intermediate of the gas-phase silylation Ir(hfac)(CO)2 + Si2H6 → Ir(SiH3)(CO)2 + SiH3OC(CF3)(CHC(CF3)(O)), singlet, whose only reacting bonds are the old Ir-O and the new Ir-Si; hfac: hexafluoroacetylacetonate; ωB97X-D3(BJ); Si-O distance (bond that the reaction forms) 3.06 Å; Si-O Mayer bond order (bond that the reaction forms) 0.00
Pca2₁ HfO2 with 6.25% In on cation sites, compensated by vacancies on 1.56% of O sites, (111) epitaxial film, biaxial strain of 0%, alloy modelled by one Hf30In2O63 SQS, spatially uniform switching by oxygen transit through the metal planes, via Pbcm; LDA (remark: the same calculation in r2SCAN+rVV10 missed its lab check; real films switch at far lower fields); intrinsic coercive field from the path's steepest slope (forward) 20.7 MV/cm; intrinsic coercive field from the path's steepest slope (backward) 19.8 MV/cm
cyclohexa-1,3-diene on Ir(111) pre-covered with CH2CHCH2 at 2.9 per nm², 1.03 nm² cell, chd: 1,3-cyclohexadiene; rev-vdW-DF2 (remark: this method missed its lab check on clean surfaces; the layer rearranges into a higher form than its reference, and a lower one may exist); adsorption energy (negative if bound) -1.88 eV; change in adsorption energy from the clean surface (positive if weaker) 0.65 eV
Si0.5Ge0.5(100)-(2×1), with one H on each dimer atom, C atom (in C6H18N3Ti; bonded to 3 H and N; one of 6 alike) of the adsorbed product of the step Si-H* + Ti(NMe2)4 → Si-Ti(NMe2)3* + HNMe2, coverage 0.82 per nm²; r2SCAN+rVV10 (remark: one random arrangement of the alloy; the product may have lower forms); bond length C-H 1.10 Å; bond length C-N 1.44 Å; height above the adsorbate-free surface's top heavy atom 2.0 Å
reaction N2O* → N2* + O* on Ru(0001) precovered with 1.3 hfac per nm², 1.59 nm² cell, hfac: hexafluoroacetylacetonate; rev-vdW-DF2 (remark: this method missed its lab check on clean surfaces' barriers); activation barrier from the adsorbed reactant 0.11 eV; reverse activation barrier from the separately adsorbed products 3.11 eV; energy of the transition state relative to the gas-phase reactant -1.09 eV
bare wurtzite ZnO(10-10), O atom (bonded to C, and to Zn of the surface) of intact adsorbed HCOOH, coverage 0.75 per nm²; r2SCAN ΔSCF on r2SCAN+rVV10 geometries (remark: not checked against measurements; at best metastable, as a reacted form is lower); core-level O 1s binding-energy shift (relative to O bonded to C in gaseous HCOOH) -2.78 eV; initial-state part of the O 1s shift (relative to O bonded to C in gaseous HCOOH) -0.55 eV; final-state (screening) part of the O 1s shift (relative to O bonded to C in gaseous HCOOH) -2.23 eV
ordered Hf0.5Zr0.5O2 [Pc, No. 7], scandium-strontium pair (Sc_Hf–Sr_Hf), polar orthorhombic phase, Hf and Zr in alternate (001) planes, charge 0, spin 1/2, about C1 symmetry, nucleus: Zr with 7 O at 2.02 to 2.32 Å, 2.12 Å from the atom with the most spin; HSE06 (remark: a lower, rearranged state exists; the isotropic part is numerically unsure by about 3 MHz; the isotropic part lacks core polarization); principal ⁹¹Zr hyperfine value (smallest in size) 13.3 MHz; principal ⁹¹Zr hyperfine value (middle in size) 15.0 MHz; principal ⁹¹Zr hyperfine value (largest in size) 16.8 MHz
cubic diamond (C), tin-hydrogen pair (Sn_C–H_i), lowest-energy configuration for each charge state; DD-r2SCAN (remark: the pair may not be bound); transition level above valence band (+1/0) 2.85 eV; pressure coefficient of the transition level's height above the valence band (+1/0) 16 meV/GPa; pressure coefficient of the transition level's depth below the conduction band (+1/0) -10 meV/GPa
Si$_2$Cl$_6$* → SiCl$_2$SiCl$_3$* + Cl* on Co-precovered, Si-terminated CoSi$_2$(111) (5.4 Co/nm²), lateral cell area: 1.12 nm²; harmonic transition-state theory on rev-vdW-DF2 (remark: this method missed its lab check on clean surfaces' barriers; the saddle is mainly another motion than the bond's breaking; may be too fast, as any rise to the separated fragments isn't counted); log10 of the forward rate constant in s⁻¹ (200 °C) 11.8; log10 of the forward rate constant in s⁻¹ (300 °C) 11.9; log10 of the forward rate constant in s⁻¹ (400 °C) 11.9; log10 of the reaction probability per collision from the gas (300 °C) 0.0
a (100) superlattice of rutile TiO2 and HfO2, 7 and 1 cation planes in turn, stress-free, space group P2, the ideal rutile cell's axes, single domain at 0 K and fixed strain; PBEsol (remark: the same calculation in r2SCAN+rVV10 missed its lab check; the rutile cell can't hold a distortion that may lower it; functionals disagree on whether it's polar; the cell is polar, so this may be a frozen ferroelectric's response; undoped rutile TiO2 comes out much too soft); mean static permittivity 156; static permittivity normal to the layers 116; static permittivity along a 116; static permittivity along b 148; static permittivity along c 203
amorphous indium gallium oxide with an atomic In:Ga ratio of 1:1, In atom (bonded to 5 O; to 4 O without the defect; 3.93 Å from the defect) at interstitial H (charge -1; as H on metal; nearest metals In at 1.8 Å, In at 2.0 Å, Ga at 3.1 Å, Ga at 3.5 Å and Ga at 3.7 Å); HSE06 on r2SCAN geometries (remark: such values missed their lab check, which had only other elements; a learned potential made the glass; usually not the lowest form at this charge); quadrupole coupling C_Q of ¹¹⁵In -242 MHz
amorphous 2:3:1 indium-gallium-zinc oxide, O atom (neighbours Ga at 1.83 Å (which has 4 O), Ga at 1.86 Å (5 O), Zn at 2.24 Å (4 O)), non-defective cell, melt-quench realization 2, spectrum broadened by 1 eV, photon energies calibrated using the experimental ZnO peak; LAK with a full core hole on r2SCAN geometries (remark: not checked against measurements; a learned potential made the glass); peak cross-section of the O K-edge absorption (1st of 2 peaks) 1.07 Mb; peak cross-section of the O K-edge absorption (2nd of 2 peaks) 0.98 Mb
thermal ALD of TiSi2 on Si/Ti-terminated C54-TiSi2(131) (axes a < b < c) from TiF4, then SiH2Cl2, doses: 10 Pa for 2 s then 100 Pa for 10 s, with 5 s purges; a mean-field microkinetic model on optB88-vdW//rev-vdW-DF2 (worse than guessing on published processes) (remark: this model missed its lab check; some by-products' volatility is assumed; saturation is unsure, as dense layers rebuild the surface; no growth of TiSi2; that may be false, as this functional puts deposition too far uphill; the outcome rests on a by-product's vapour pressure, which is very unsure); net Si growth per cycle (400 °C) 0.14 atoms/nm²; net Ti growth per cycle (400 °C) 0.070 atoms/nm²
cation-codoped polar orthorhombic ZrO2 containing Sr (3.12% of cation sites) and Nb (6.25% of cation sites), zero pressure, single Zr29Nb2SrO64 SQS realization, lowest switching path found with all atoms free to move independently, 32 f.u.; LDA (remark: not checked against measurements); switching barrier 26.6 meV per formula unit
initially clean buckled-dimer Si(100)-p(2×2) with 10.2 Cl atoms added per nm², one impact of a neutral 5 eV H atom, 0° incidence (along the normal), aimed 0.1 Å from the top Si atom, passing an Cl 1.0 Å above the top at 1.85 Å and an Si at the top at 0.10 Å, slab temperature 0 K, at the time the force on the projectile peaks; r2SCAN molecular dynamics (remark: one trajectory, not a mean); force on the projectile 20.3 eV/Å; distance from the projectile to the nearest Si atom 1.07 Å; depth of the projectile (below the host's highest atom, negative above it) -1.06 Å; kinetic energy of the projectile 0.18 eV
substitutionally Sb-doped Zn2SnO4 (P4122) (6.25% of Zn sites, 1.5×10²¹ cm⁻³), ordered neutral dopants, site CN = 4 (O neighbors), undoped-host lattice (r2SCAN), site sym. 2, w/o SOC; HSE06 on r2SCAN geometries (remark: not checked against measurements); calculated band gap of the undoped host 3.226 eV
Mg:ZrO2 in the antipolar Pbca phase, 6.25 cation% Mg, with compensating V_O on 3.12% of O sites, +2% biaxial strain relative to the polar phase's (111) plane, lowest-energy orientation for this phase, one Zr30Mg2O62 SQS cell; r2SCAN (remark: not checked against measurements); shortest edge of the pseudocubic cell 5.104 Å; middle edge of the pseudocubic cell 5.184 Å; longest edge of the pseudocubic cell 5.271 Å
antimony atom replacing bismuth in a free-standing BiOCl monolayer; rev-vdW-DF2 (remark: one charge is never the lowest in HSE06 (negative U); such values missed their lab check); transition level above valence band (+2/+1) 0.56 eV; transition level below conduction band (+2/+1) 2.20 eV; transition level relative to the vacuum level (+2/+1) -7.10 eV; transition level above valence band (+1/0) 0.20 eV; transition level below conduction band (+1/0) 2.55 eV; transition level relative to the vacuum level (+1/0) -7.46 eV
rock salt AlN with P on 4.17% of the anion sites, σ = 0, Al48P2N46 supercell; LDA (remark: the same calculation in r2SCAN+rVV10 missed its lab check); energy relative to the wurtzite phase 288.4 meV per formula unit
wurtzite GaN with Be on 8.33% of the cation sites and Hf on 8.33% of the cation sites, stress-free, one quasi-random Ga40Be4Hf4N48 cell, lowest unconstrained path found for polarization reversal in 48 formula units; PBEsol (remark: not checked against measurements); switching barrier 95.7 meV per formula unit
silicon vacancy (V_Si) in the vicinity of the Si(111)-SiO2 interface, 4.0 Å into Si from interface 1, 4-fold Si-coordinated site; HSE06 (remark: one site in one model; this method missed its lab check); isotropic Si-29 hyperfine coupling of the atom with the most spin (charge state +1) -154.7 MHz
bare Al(100) following iodine adsorption, 0.8 × 10¹⁴ cm⁻² I added, 1.27 nm² surface cell; r2SCAN+rVV10 (remark: from a provisional projection); mean ICOHP of the intact back bonds to Al before the modification (surface Al bonded to 1 I of the added atoms) -2.06 eV; mean ICOHP of the intact back bonds to Al after the modification (surface Al bonded to 1 I of the added atoms) -1.87 eV
a free-standing (001) film of 2 cation layers cut from tetragonal (P42/nmc) ZrO2, indexed on a 3.6 × 3.6 × 5.2 Å cell, with 2 H2O taken up on each face per 26 Å² cell; r2SCAN+rVV10 (remark: not checked against measurements; it may have no barrier to the lower form; sensitive to the arrangement of H; only metastable); spacing between cation layers 1 and 2 (counted from the face with the higher vacuum level) 2.553 Å
InGaZnO4 (indium gallium zinc oxide) [P2/m, No. 10], aluminum-fluorine pair (Al_Ga–F_i), cation-ordered structure, total magnetic moment 1 μB for q = 0 and 0 μB for q = -1; HSE06 (remark: such energies were too low in their lab check); vertical emission energy if radiative (electron capture at charge 0) 0.50 eV; vertical photoionization energy (electron release from charge -1) 2.96 eV; vertical emission energy if radiative (hole capture at charge -1) 0.06 eV; vertical photoionization energy (hole release from charge 0) 2.52 eV